DFT results

[DFT-HSE06] 4H-SiC [P63mc], O on C's site next to a vacancy of Si, 4H polytype, charge 0, spin 1, on the hexagonal site of C and the quasi-cubic site of Si, about Cs symmetry, nucleus: C with 3 Si at 1.82 to 1.84 Å, with the most spin, mean of 2 alike: A(¹³C) principal value (smallest in magnitude) = 37.7 MHz, ¹³C hyperfine principal value A2 (intermediate in magnitude) = 38.2 MHz, largest-magnitude principal value of the ¹³C hyperfine tensor = 112 MHz, core-polarization contribution to the ¹³C isotropic hyperfine coupling constant = -28.1 MHz
[DFT-HSE06] cubic C [Fd-3m, cubic], v_C, charge -2, spin 1, about C3v symmetry, nucleus: C with 4 C at 1.53 to 1.55 Å, 2.44 Å from the atom with the most spin, mean of 3 alike: A(¹³C) principal value (smallest in magnitude) = 12.2 MHz, ¹³C hyperfine principal value A2 (intermediate in magnitude) = 12.3 MHz, largest-magnitude principal value of the ¹³C hyperfine tensor = 17.6 MHz, core-polarization contribution to the ¹³C isotropic hyperfine coupling constant = -1.59 MHz